KBaRu2O8 in C2/m by hybrid DFT (HSE06) -> computed band gap in one spin channel 4.03 eV
LuMoO4Br in P-1 by DFT (r2SCAN) -> 5d orbital population per Lu atom (occupied states) 1.2, barycentre of the filled part of the Lu 5d band referenced to the valence band edge Ev -3.86 eV, 4f orbital population per Lu atom (occupied states) 14, barycentre of the filled part of the Lu 4f band referenced to the valence band edge Ev -3.40 eV, 4d orbital population per Mo atom (occupied states) 3.4, barycentre of the filled part of the Mo 4d band referenced to the valence band edge Ev -5.42 eV